DFT results

Wulff-shaped particle of brookite (Pbca) TiO2, Δμ_H2O = -1.0 eV relative to a free H2O molecule at 0 K, bulk and surface energies only
functional: PBEsol on r2SCAN+rVV10 geometries
remark: the same calculation in r2SCAN+rVV10 missed its lab check; probably wrong, as the bulk phases come out in the wrong order
equivalent sphere diameter above which it is more stable than the rutile (P42/mnm) phase (at that phase's density): 2.5 nm